HfCu₂Te₃ (C2/m) (at T = 600 K) was studied in r2SCAN, where its phonon frequency at 50% of cumulative κ_lat (grain size 100 nm) equals 34 1/cm and its phonon frequency at 90% of cumulative κ_lat (grain size 100 nm) equals 68 1/cm.
VO₂F (Cc) (at T = 600 K) was studied in r2SCAN, where its phonon frequency at 50% of cumulative κ_lat (grain size 100 nm) equals 125 1/cm and its phonon frequency at 90% of cumulative κ_lat (grain size 100 nm) equals 773 1/cm.
Within r2SCAN+U, Fe₂Se₃O₁₂ (R3̄) (at T = 300 K) is found to have a phonon frequency at 50% of cumulative κ_lat (grain size 100 nm) of 58 1/cm and a phonon frequency at 90% of cumulative κ_lat (grain size 100 nm) of 216 1/cm.
Within r2SCAN+rVV10, defect chalcopyrite Al₂CdSe₄ (at T = 300 K) is found to have a phonon frequency at 50% of cumulative κ_lat (grain size 100 nm) of 42 1/cm and a phonon frequency at 90% of cumulative κ_lat (grain size 100 nm) of 108 1/cm.
Within r2SCAN, MgAgAs-type NiErSb (at T = 600 K) is found to have a phonon frequency at 50% of cumulative κ_lat (grain size 100 nm) of 79 1/cm and a phonon frequency at 90% of cumulative κ_lat (grain size 100 nm) of 147 1/cm.
Within r2SCAN+rVV10, GaGeSe₃ (P3̄1m) (at T = 300 K) is found to have a phonon frequency at 50% of cumulative κ_lat (grain size 100 nm) of 45 1/cm and a phonon frequency at 90% of cumulative κ_lat (grain size 100 nm) of 96 1/cm.
AlY₃O₆ (Cmc2₁) (at T = 600 K) was studied in r2SCAN, where its phonon frequency at 50% of cumulative κ_lat (grain size 100 nm) equals 78 1/cm and its phonon frequency at 90% of cumulative κ_lat (grain size 100 nm) equals 328 1/cm.
MnGeTeO₆ (P312) (at T = 300 K) was studied in r2SCAN+U, where its phonon frequency at 50% of cumulative κ_lat (grain size 100 nm) equals 100 1/cm and its phonon frequency at 90% of cumulative κ_lat (grain size 100 nm) equals 302 1/cm.
Within r2SCAN+U, SnFe₂LaO₆ (P1) (at T = 300 K) is found to have a phonon frequency at 50% of cumulative κ_lat (grain size 100 nm) of 63 1/cm and a phonon frequency at 90% of cumulative κ_lat (grain size 100 nm) of 217 1/cm.
Mn₂OsC₆N₆ (P3̄1m) (at T = 300 K) was studied in r2SCAN, where its phonon frequency at 50% of cumulative κ_lat (grain size 100 nm) equals 59 1/cm and its phonon frequency at 90% of cumulative κ_lat (grain size 100 nm) equals 152 1/cm.
AlScCu₂O₄ (P3̄m1) (at T = 600 K) was studied in r2SCAN, where its phonon frequency at 50% of cumulative κ_lat (grain size 100 nm) equals 146 1/cm and its phonon frequency at 90% of cumulative κ_lat (grain size 100 nm) equals 383 1/cm.
Ba3Ru2O9 (R-3c) (at 600 K) was studied in r2SCAN, where its phonon frequency at 50% of cumulative κ_lat (grain size 100 nm) equals 45 1/cm and its phonon frequency at 90% of cumulative κ_lat (grain size 100 nm) equals 208 1/cm.
Sc₂ZnO₄ (Fd3̄m) (at T = 300 K) was studied in r2SCAN, where its phonon frequency at 50% of cumulative κ_lat (grain size 100 nm) equals 103 1/cm and its phonon frequency at 90% of cumulative κ_lat (grain size 100 nm) equals 245 1/cm.
FeNbSb half-Heusler (at T = 300 K) was studied in r2SCAN, where its phonon frequency at 50% of cumulative κ_lat (grain size 100 nm) equals 126 1/cm and its phonon frequency at 90% of cumulative κ_lat (grain size 100 nm) equals 213 1/cm.
Within r2SCAN, Sr₆BP₅O₂₀ (I4̄c2) (at T = 300 K) is found to have a phonon frequency at 50% of cumulative κ_lat (grain size 100 nm) of 50 1/cm and a phonon frequency at 90% of cumulative κ_lat (grain size 100 nm) of 409 1/cm.
Within r2SCAN, CuLa₄O₇ (C2/m) (at T = 600 K) is found to have a phonon frequency at 50% of cumulative κ_lat (grain size 100 nm) of 64 1/cm and a phonon frequency at 90% of cumulative κ_lat (grain size 100 nm) of 287 1/cm.